| formula | symmetry | system | method | magnetic moment per atom [Bohr magnetons per atom] |
|---|---|---|---|---|
| rhombohedral Fe2CoNi | R3m | - | DFT (PBEsol) | 1.77 |
| rhombohedral FrRuF6 (11-20) | R-3m | slab thickness = 4.1 Å | r2SCAN+SOC | 0.37 |